Formula	Space group	System	Theory	Energy relative to the unstrained cell [meV/atom]	Mean in-plane stress, positive in tension [GPa]
monoclinic Y6Ge3Se2S	C2/m, no. 12	+1.5% equibiaxial strain in (001), other strain components zero	SevenNet-l3i5 (machine-learned potential)	4.887	2.018